First-principles data

At the r2SCAN level, VIr4Ni3 [I4/mmm] shows an elastic constant C33 of 383.2 GPa, an elastic constant C44 of 185.7 GPa, a Poisson's ratio (Hill average) of 0.292, a longitudinal speed of sound in a polycrystal of 5.494 km/s, a transverse speed of sound in a polycrystal of 2.979 km/s and an elastic Debye temperature of 424.3 K.
According to HSE06, V2MoCrN4 [P-6m2] has an elastic constant C33 of 904.2 GPa, an elastic constant C44 of 283.4 GPa, a Poisson's ratio (Hill average) of 0.213, a longitudinal speed of sound in a polycrystal of 9.997 km/s, a transverse speed of sound in a polycrystal of 6.039 km/s and an elastic Debye temperature of 970.5 K.